Calculated properties

## cesium copper beryllium telluride CsCuBeTe2 (space group Pbcm)
r²SCAN+rVV10 results
calculated energy gap: 1.72 eV

## strontium yttrium telluride SrY2Te4 (space group Pnma)
r²SCAN+rVV10 results
calculated energy gap: 1.13 eV

## InAs3O9 (space group P21/c)
HSE06 results
calculated energy gap: 4.70 eV

## bismuth niobium oxide BiNb3O10 (space group P-1)
r²SCANh results
calculated energy gap: 2.75 eV

## Li2Cd3SnP4 (space group I-42m)
DD-r²SCANH with spin-orbit coupling results
calculated energy gap: 1.13 eV

## SrCaHf2O6 (space group Pmn21)
evGW0 results
calculated energy gap: 7.10 eV

## Na3Er4CuPd24O32 (space group Imm2)
HSE06 results
remark: 4f levels left out
calculated energy gap: 0.51 eV

## barium lanthanum oxide BaLa2O4 (space group P3m1)
r²SCAN+rVV10 results
calculated energy gap: 3.39 eV

## Cs2SiTe3 (space group C2/m)
HSE06 results
calculated energy gap: 1.84 eV

## cubic Pr2O3
HSE06 results
remark: 4f levels left out
calculated energy gap: 5.03 eV
measured: Pr2O3 (phase not stated): band gap 3.8 eV

## Be8Ge8BiP15 (space group P1)
r²SCANh results
calculated energy gap: 1.04 eV

## LaB3N4 (space group P-62c)
HSE06 results
calculated energy gap: 2.68 eV